Formula  Space group  Theory  Result
VCrAlC  P-3m1, trigonal  r²SCAN  electrons per atom (filled shells, V 3d) 3.9; band centre from the Fermi level (filled shells, V 3d) -2.57 eV; electrons per atom (filled shells, Cr 3d) 5.1; band centre from the Fermi level (filled shells, Cr 3d) -2.58 eV; electrons per atom (filled shells, Al 3p) 2.3; band centre from the Fermi level (filled shells, Al 3p) -3.56 eV
La4AsNSe2  P2/m, monoclinic  r²SCAN+rVV10  electrons per atom (filled shells, As 4p) 3.6; band centre from the Fermi level (filled shells, As 4p) -2.52 eV; electrons per atom (filled shells, N 2p) 4.0; band centre from the Fermi level (filled shells, N 2p) -2.61 eV; electrons per atom (filled shells, Se 4p) 4.5; band centre from the Fermi level (filled shells, Se 4p) -3.88 eV
AgBi5Nb4O18  Cm, monoclinic  r²SCAN  electrons per atom (filled shells, Ag 4d) 9.9; band centre from the valence band top (filled shells, Ag 4d) -1.09 eV; electrons per atom (filled shells, Bi 6s) 1.8; band centre from the valence band top (filled shells, Bi 6s) -8.51 eV; electrons per atom (filled shells, Bi 6p) 1.3; band centre from the valence band top (filled shells, Bi 6p) -3.98 eV
YRh3Si2  P6/mmm  r²SCAN  electrons per atom (filled shells, Y 4d) 1.9; band centre from the Fermi level (filled shells, Y 4d) -2.83 eV; electrons per atom (filled shells, Rh 4d) 8.4; band centre from the Fermi level (filled shells, Rh 4d) -3.21 eV; electrons per atom (filled shells, Si 3p) 2.7; band centre from the Fermi level (filled shells, Si 3p) -4.39 eV
C3H3Br2Cu2N3  P63mc, hexagonal  r²SCAN+rVV10  electrons per atom (filled shells, Cu 3d) 9.7; band centre from the valence band top (filled shells, Cu 3d) -1.23 eV; electrons per atom (filled shells, C 2p) 2.2; band centre from the valence band top (filled shells, C 2p) -7.84 eV; electrons per atom (filled shells, N 2p) 3.3; band centre from the valence band top (filled shells, N 2p) -6.63 eV
LaIn(AsO4)2  I-4, tetragonal  r²SCAN  electrons per atom (filled shells, O 2p) 4.9; band centre from the valence band top (filled shells, O 2p) -2.23 eV
Rh5Ir7  C2/m, monoclinic  r²SCAN  electrons per atom (filled shells, Rh 4d) 8.2; band centre from the Fermi level (filled shells, Rh 4d) -3.31 eV; electrons per atom (filled shells, Ir 5d) 7.8; band centre from the Fermi level (filled shells, Ir 5d) -3.92 eV
Ag2InGeS4  I-4, tetragonal  r²SCAN  electrons per atom (filled shells, Ag 4d) 9.8; band centre from the Fermi level (filled shells, Ag 4d) -4.27 eV; electrons per atom (filled shells, In 5s) 1.0; band centre from the Fermi level (filled shells, In 5s) -7.86 eV; electrons per atom (filled shells, In 5p) 1.5; electrons per atom (filled shells, Ge 4s) 1.6
La7Pt2Au2  Imm2  r²SCAN  electrons per atom (filled shells, La 5d) 2.2; band centre from the Fermi level (filled shells, La 5d) -1.73 eV; electrons per atom (filled shells, La 4f) 0.1; band centre from the Fermi level (filled shells, La 4f) -1.89 eV; electrons per atom (filled shells, Pt 5d) 8.9; band centre from the Fermi level (filled shells, Pt 5d) -3.54 eV
ZnIn2SnF6  R-3, rhombohedral  r²SCAN  electrons per atom (filled shells, Zn 3d) 10; band centre from the valence band top (filled shells, Zn 3d) -5.56 eV; electrons per atom (filled shells, In 5s) 1.5; band centre from the valence band top (filled shells, In 5s) -2.27 eV; electrons per atom (filled shells, In 5p) 0.7; band centre from the valence band top (filled shells, In 5p) -4.19 eV
Y6SbO12  R-3, rhombohedral  r²SCAN  electrons per atom (filled shells, Y 4d) 1.2; band centre from the Fermi level (filled shells, Y 4d) -2.25 eV; electrons per atom (filled shells, Sb 5s) 0.7; band centre from the Fermi level (filled shells, Sb 5s) -7.29 eV; electrons per atom (filled shells, Sb 5p) 1.1; band centre from the Fermi level (filled shells, Sb 5p) -4.18 eV
HgMn3I8  R-3m  r²SCAN+U+rVV10  electrons per atom (filled shells, Hg 5d) 10; band centre from the valence band top (filled shells, Hg 5d) -6.26 eV; electrons per atom (filled shells, Mn 3d) 5.2; band centre from the valence band top (filled shells, Mn 3d) -3.90 eV; electrons per atom (filled shells, I 5p) 5.5; band centre from the valence band top (filled shells, I 5p) -1.89 eV
Cs4FeO4  P21/c, monoclinic  r²SCAN+U  electrons per atom (filled shells, Cs 5p) 5.9; band centre from the valence band top (filled shells, Cs 5p) -8.44 eV; electrons per atom (filled shells, Fe 3d) 5.8; band centre from the valence band top (filled shells, Fe 3d) -4.61 eV; electrons per atom (filled shells, O 2p) 5.2; band centre from the valence band top (filled shells, O 2p) -1.79 eV
Ba2ScTeO6  Fm-3m  r²SCAN  electrons per atom (filled shells, Ba 5p) 5.9; band centre from the Fermi level (filled shells, Ba 5p) -13.15 eV; electrons per atom (filled shells, Sc 3d) 1.2; band centre from the Fermi level (filled shells, Sc 3d) -4.93 eV; electrons per atom (filled shells, Te 5s) 1.2; band centre from the Fermi level (filled shells, Te 5s) -10.00 eV
C14H12CuN2O8S2  P-1, triclinic  r²SCAN+rVV10  electrons per atom (filled shells, C 2p) 2.8; band centre from the valence band top (filled shells, C 2p) -4.59 eV; electrons per atom (filled shells, O 2p) 4.8; band centre from the valence band top (filled shells, O 2p) -3.68 eV; electrons per atom (filled shells, S 3p) 1.7; band centre from the valence band top (filled shells, S 3p) -7.30 eV
Cu5Au7  C2/m, monoclinic  r²SCAN  electrons per atom (filled shells, Cu 3d) 9.8; band centre from the Fermi level (filled shells, Cu 3d) -2.53 eV; electrons per atom (filled shells, Au 5d) 9.8; band centre from the Fermi level (filled shells, Au 5d) -4.64 eV
Rh6In2C  P4/mmm, tetragonal  r²SCAN  electrons per atom (filled shells, Rh 4d) 8.2; band centre from the Fermi level (filled shells, Rh 4d) -2.54 eV; electrons per atom (filled shells, In 5s) 1.1; band centre from the Fermi level (filled shells, In 5s) -6.61 eV; electrons per atom (filled shells, In 5p) 2.0; band centre from the Fermi level (filled shells, In 5p) -3.71 eV
ordered Ba0.5Ca0.5Ag5  Pmmm, orthorhombic  r²SCAN  electrons per atom (filled shells, Ba 5p) 6.0; band centre from the Fermi level (filled shells, Ba 5p) -14.15 eV; electrons per atom (filled shells, Ag 4d) 9.9; band centre from the Fermi level (filled shells, Ag 4d) -4.91 eV
BaSrPdIn  R3m, rhombohedral  r²SCAN+rVV10  electrons per atom (filled shells, Ba 5p) 6.0; band centre from the Fermi level (filled shells, Ba 5p) -14.25 eV; electrons per atom (filled shells, Pd 4d) 9.5; band centre from the Fermi level (filled shells, Pd 4d) -2.81 eV; electrons per atom (filled shells, In 5s) 1.6; band centre from the Fermi level (filled shells, In 5s) -5.46 eV
V2WIr3  P4/mmm  r²SCAN  electrons per atom (filled shells, V 3d) 3.8; band centre from the Fermi level (filled shells, V 3d) -2.08 eV; electrons per atom (filled shells, W 5d) 4.9; band centre from the Fermi level (filled shells, W 5d) -3.37 eV; electrons per atom (filled shells, Ir 5d) 7.9; band centre from the Fermi level (filled shells, Ir 5d) -3.59 eV
Y2V3Ge4  P21/c, monoclinic  r²SCAN  electrons per atom (filled shells, Y 4d) 2.3; band centre from the Fermi level (filled shells, Y 4d) -2.70 eV; electrons per atom (filled shells, V 3d) 3.9; band centre from the Fermi level (filled shells, V 3d) -1.59 eV; electrons per atom (filled shells, Ge 4s) 1.3; band centre from the Fermi level (filled shells, Ge 4s) -9.02 eV
C5H16N2O11S2U  P-1  r²SCAN+rVV10  electrons per atom (filled shells, U 5f) 2.6; band centre from the valence band top (filled shells, U 5f) -1.84 eV; electrons per atom (filled shells, C 2p) 3.0; band centre from the valence band top (filled shells, C 2p) -4.84 eV; electrons per atom (filled shells, O 2p) 4.8; band centre from the valence band top (filled shells, O 2p) -2.69 eV
Li3AsSe4  Pmn21, orthorhombic  r²SCAN  electrons per atom (filled shells, As 4s) 1.5; band centre from the valence band top (filled shells, As 4s) -12.06 eV; electrons per atom (filled shells, As 4p) 2.8; electrons per atom (filled shells, Se 4p) 4.8; band centre from the valence band top (filled shells, Se 4p) -1.48 eV
Ti4NiAl11  P4mm  r²SCAN  electrons per atom (filled shells, Ti 3d) 3.1; band centre from the Fermi level (filled shells, Ti 3d) -1.77 eV; electrons per atom (filled shells, Ni 3d) 8.8; band centre from the Fermi level (filled shells, Ni 3d) -2.25 eV; electrons per atom (filled shells, Al 3p) 2.2; band centre from the Fermi level (filled shells, Al 3p) -3.82 eV
Rb3Na2AuP2  P63/mmc, hexagonal  r²SCAN+rVV10  electrons per atom (filled shells, Rb 4p) 6.0; band centre from the valence band top (filled shells, Rb 4p) -12.21 eV; electrons per atom (filled shells, Au 5d) 9.7; band centre from the valence band top (filled shells, Au 5d) -4.15 eV; electrons per atom (filled shells, P 3p) 4.6; band centre from the valence band top (filled shells, P 3p) -1.24 eV
cascandite (CaScSi3O8(OH))  -  r²SCAN  electrons per atom (filled shells, Sc 3d) 1.1; band centre from the valence band top (filled shells, Sc 3d) -2.47 eV; electrons per atom (filled shells, H 1s) 0.3; band centre from the valence band top (filled shells, H 1s) -6.52 eV; electrons per atom (filled shells, Si 3p) 0.9; band centre from the valence band top (filled shells, Si 3p) -4.13 eV
Ba3Au2Bi2  C2/m  r²SCAN+rVV10  electrons per atom (filled shells, Bi 6p) 4.4; band centre from the Fermi level (filled shells, Bi 6p) -2.00 eV
TaCoIrZn  F-43m, cubic  r²SCAN  electrons per atom (filled shells, Ta 5d) 4.1; band centre from the Fermi level (filled shells, Ta 5d) -3.40 eV; electrons per atom (filled shells, Co 3d) 7.8; band centre from the Fermi level (filled shells, Co 3d) -2.42 eV; electrons per atom (filled shells, Ir 5d) 8.1; band centre from the Fermi level (filled shells, Ir 5d) -3.62 eV
C10H6N4O4S2  P21/c, monoclinic  r²SCAN+rVV10  electrons per atom (filled shells, N 2p) 2.6; band centre from the valence band top (filled shells, N 2p) -5.86 eV; electrons per atom (filled shells, S 3p) 3.7; band centre from the valence band top (filled shells, S 3p) -3.74 eV
LaFe2Al9  I41/amd  r²SCAN  electrons per atom (filled shells, Al 3p) 2.2; band centre from the Fermi level (filled shells, Al 3p) -4.05 eV
Mg2Ir5AlSi2  P4/mbm, tetragonal  r²SCAN  electrons per atom (filled shells, Ir 5d) 8.3; band centre from the Fermi level (filled shells, Ir 5d) -3.27 eV; electrons per atom (filled shells, Al 3p) 2.3; band centre from the Fermi level (filled shells, Al 3p) -4.31 eV; electrons per atom (filled shells, Si 3p) 2.9; band centre from the Fermi level (filled shells, Si 3p) -5.51 eV
Ti3Ni4Sb4  I-42m, tetragonal  r²SCAN  electrons per atom (filled shells, Sb 5p) 3.8; band centre from the valence band top (filled shells, Sb 5p) -3.22 eV